Simulation summary

Hf(HBr)NBr₃/HfN(100) with mixed Hf/N termination
functional: rev-vdW-DF2
remark: the program warned about an electronic state
Hf–N bond distance in the adsorbate: 1.89 Å